Calculated properties

Task: estimate the G₀W₀@r2SCAN + r2SCAN relaxation energies result for interstitial Si in cubic Sc2O3 (space group Ia-3) (remark: a lower state may be missing; a charge may not be stable; the host's gap may be too narrow; not converged with the cell's size; not checked against measurements).
Answer: (+1/0) thermodynamic transition level above the valence band edge 4.79 eV

Task: estimate the DD-r2SCAN result for the Mn_Ga-O_N complex in wurtzite gallium mononitride (minimum-energy configuration at every charge state) (remark: not checked against measurements).
Answer: (+1/0) thermodynamic transition level above the valence band edge 1.26 eV, shift per unit pressure of the (+1/0) defect level measured from the valence band edge, ET − EV 13 meV/GPa and pressure coefficient of EC − ε(+1/0) 25 meV/GPa

Q: What does hybrid DFT (HSE06) give for a single Ti adatom on a free-standing 2H MoS2 monolayer with 2% in-plane biaxial compression (remark: the same atoms are lower as another defect; such values missed their lab check)?
A: The (+1/0) thermodynamic transition level above the valence band edge is 1.57 eV, the (+1/0) thermodynamic transition level below the conduction band edge is 0.93 eV and the (+1/0) transition level referenced to vacuum is -4.71 eV.

Q: What does hybrid DFT (HSE06) give for the Al_Si-Cr_i complex in diamond cubic elemental silicon (space group Fd-3m, No. 227) (minimum-energy configuration at every charge state)?
A: The (+1/0) thermodynamic transition level above the valence band edge is 0.29 eV, the shift per unit pressure of the (+1/0) defect level measured from the valence band edge, ET − EV is 2 meV/GPa and the pressure coefficient of EC − ε(+1/0) is -20 meV/GPa.

Task: estimate the hybrid DFT (HSE06) result for the point defect Rh_Zn in cubic zinc telluride (remark: spin-orbit coupling matters here, and is left out; less sure for a partly filled d or f shell; a charge may not be stable).
Answer: (+1/0) thermodynamic transition level above the valence band edge 0.09 eV and (+1/0) thermodynamic transition level below the conduction band edge 2.24 eV

Task: estimate the hybrid DFT (HSE06) result for the point defect Li_Zr in Pb2ZrTiO6 (lead zirconate titanate 50/50) (space group R3m, No. 160) (remark: a lower state may be missing; the host's gap is unsure).
Answer: (+3/+1) thermodynamic transition level above the valence band edge 0.36 eV and (+3/+1) thermodynamic transition level below the conduction band edge 3.56 eV

Task: estimate the DD-r2SCAN result for the Al_C-Be_C complex in diamond (carbon) (minimum-energy configuration at every charge state).
Answer: (+1/0) thermodynamic transition level above the valence band edge 0.66 eV, shift per unit pressure of the (+1/0) defect level measured from the valence band edge, ET − EV 1 meV/GPa and pressure coefficient of EC − ε(+1/0) 4 meV/GPa

Q: What does DD-RSH-CAM give for the point defect W_Zn in ordered ZnSe0.25S0.75 (space group P-43m, No. 215) (atomically ordered alloy) (remark: spin-orbit coupling matters here, and is left out; less sure for a partly filled d or f shell; a charge may not be stable)?
A: The (+3/+2) thermodynamic transition level above the valence band edge is 0.03 eV, the (+3/+2) thermodynamic transition level below the conduction band edge is 3.67 eV, the (−1/−2) thermodynamic transition level above the valence band edge is 3.70 eV and the (−1/−2) thermodynamic transition level below the conduction band edge is 0.00 eV.

Q: What does HISS give for Sr on Hf's site next to interstitial Li in monoclinic HfO2 (space group P21/c) (net spin 1 μB at charge +2 and 0 μB at charge +1) (remark: the host itself traps this carrier about as well; this method missed its lab check)?
A: The (+2/+1) thermodynamic transition level above the valence band edge is 0.85 eV and the (+2/+1) thermodynamic transition level below the conduction band edge is 5.72 eV.

Task: estimate the r2SCAN with HSE06 band edges result for the point defect Au_In in ordered In0.5Al0.5P (space group P-4m2, No. 115) (remark: spin-orbit coupling matters here, and is left out; less sure for a partly filled d or f shell).
Answer: (+1/0) thermodynamic transition level above the valence band edge 0.35 eV, (+1/0) thermodynamic transition level below the conduction band edge 1.92 eV, (0/−1) thermodynamic transition level above the valence band edge 0.73 eV, (0/−1) thermodynamic transition level below the conduction band edge 1.54 eV, (−1/−2) thermodynamic transition level above the valence band edge 1.33 eV and (−1/−2) thermodynamic transition level below the conduction band edge 0.93 eV

Task: estimate the HISS result for the Al_Si-V_C complex in 4H-carborundum (space group P63mc, No. 186) (on the hexagonal site of C and the quasi-cubic site of Si, magnetic moment 0 μB at charge +1 and 1 μB at charge 0, metastable configuration at charge +1) (remark: this method missed its lab check).
Answer: (+1/0) thermodynamic transition level above the valence band edge 2.29 eV and (+1/0) thermodynamic transition level below the conduction band edge 1.39 eV

Q: What does HISS give for Mg on Ga's site next to a vacancy of Ga in β-Ga2O3 (space group C2/m) (on the Ga site with 4 O neighbours at a mean 1.84 Å and the Ga site with 6 O neighbours at a mean 2.00 Å, net spin 2 μB at charge -2 and 1 μB at charge -3, in a metastable form at charge -3) (remark: the pair isn't bound at some charges; its two charges lie on unlike sites; this method missed its lab check)?
A: The (−2/−3) thermodynamic transition level above the valence band edge is 3.31 eV and the (−2/−3) thermodynamic transition level below the conduction band edge is 2.08 eV.